DFT results

| crystal | space group | system | method | electronic DOS in a window of about ±0.4 eV centered on the Fermi energy [states/eV per atom] |
|---|---|---|---|---|
| Hf3N | P6_322 | hafnium-site molybdenum, substituted fraction x = 1/18 | mBEEF | 0.561 |